Calculated properties

MgSn5O6 in Pm by MACE-MPA-0+D3(BJ) (machine-learned potential) -> volume 18.1 Å³ per atom